First-principles data

Q: What does r²SCAN give for YAlS₃ (1 1 0) in Pnma, no. 62?
A: The specific surface energy is 0.8 J m-2.

Task: estimate the r²SCAN result for CsGaSCl₂ (1 0 1) in Immm, no. 71.
Answer: specific surface energy 0.1 J m-2

Q: What does r²SCAN give for the (221) surface of Tl3VSe4 in I-43m (remark: perhaps lowered by a distortion)?
A: The specific surface energy is 0.2 J m-2.

Q: What does PBEsol give for AuBe₂ (1 1 0) in I4/mmm, no. 139?
A: The specific surface energy is 1.2 J m-2.